Computed values

TiCp(NH)Cl3 adsorbed on N/Ti-terminated TiN(100); rev-vdW-DF2; Ti–N bond length in the adsorbate 1.85 Å